{"compound": "orthorhombic Li₂AlGaO₄ (lithium aluminum gallium oxide)", "space_group": "C222₁", "method": "DFT (PBE)", "mean Ga–neighbor distance (4 nearest neighbors) [Å]": 1.869}
{"compound": "monoclinic In₃GaAl₂As₂Sb₄", "space_group": "Cm", "method": "DFT (PBE)", "mean Ga–neighbor distance (4 nearest neighbors) [Å]": 2.619, "mean In–neighbor distance (4 nearest neighbors) [Å]": 2.783}
{"compound": "monoclinic Ga₈Te₃Se₃S₂", "space_group": "Pm", "method": "r2SCAN+D3(BJ)", "mean Ga–neighbor distance (4 nearest neighbors) [Å]": 2.487}
{"compound": "InAlGa2O6", "space_group": "Cm", "method": "DFT (PBEsol)", "mean Ga–neighbor distance (4 nearest neighbors) [Å]": 1.856, "mean Al–neighbor distance (4 nearest neighbors) [Å]": 1.926}